* tetragonal NiPdPtCu in P4mm, no. 99: DFT-r2SCAN magnetisation μ_0M 0.34 T, spin polarization ratio at the Fermi level -59 %